Calculations on an ordered monolayer of the silanetriol C10H7F17O3Si (O-H* + R-Si(OH)3 → O-Si(OH)2R* + H2O, R = 1H,1H,2H,2H-perfluorodecyl) on α-cristobalite SiO2(101) with 4.9 single silanols per nm² (2.45 molecules per nm², 1 per cell) with rev-vdW-DF2 (remark: this kind of calculation missed its lab check; such tilts were far too large; the silanes aren't cross-linked) yield a tilt of the tails from the surface normal of 50 degrees. Calculations on the initially bare GaAs(110) surface at HF coverage of 4.4 nm⁻² (in-plane supercell area: 1.35 nm2) with r2SCAN+rVV10 (remark: from a provisional projection) yield a mean ICOHP of the intact back bonds to As before the modification (surface Ga bonded to 1 F of the added atoms) of -5.45 eV and a mean ICOHP of the intact back bonds to As after the modification (surface Ga bonded to 1 F of the added atoms) of -5.03 eV. Calculations on the band of the O-H stretch of OH bonded to two Hf (one mode per cell) at the reacting site before the step O-H* + SiMe3(NMe2) → O-SiMe3* + HNMe2 on hydroxylated monoclinic HfO2(001), with 7.6 bridging OH per nm² (1.1 nm² cell) with rev-vdW-DF2 (remark: not checked against measurements) yield an infrared intensity (per cell, field normal to the surface) of 11 km/mol. Calculations on the etch step (*Si)2(*SiF)Si• + HBr(g) → (*Si)2(*SiF)SiBr + H(g) (the dangling bond taking Br from HBr) on mono-F-terminated Si(100)-(2×1) (one F bonded to each dimer atom) (in-plane supercell area: 1.18 nm2) with r2SCAN+rVV10 (remark: this method missed its lab check on barriers; semilocal DFT tends to lower or remove radicals' barriers) yield an activation barrier (from the adsorbed state) of 0.63 eV, a transition-state energy (relative to the separated reactants) of 0.33 eV, a reverse barrier (from the adsorbed products) of 0.04 eV and an overall barrier (largest rise from any state to a later one, desorption included) of 0.63 eV.